First-principles data

r²SCAN predicts that Zr3SnTe8 (P63mc) has a lattice parameter along the a axis of 8.229 angstrom and a lattice constant c of 13.68 angstrom. r²SCAN predicts that tetragonal RuPtAl$_2$ (P4/mmm, #123) has a lattice parameter along the a axis of 4.180 angstrom and a lattice constant c of 3.114 angstrom.